First-principles data

Task: estimate the r2SCAN result for Ni2PdBi4 [C2/m].
Answer: worst-axis ρ0λ 28.1 ×10⁻¹⁶ Ω m²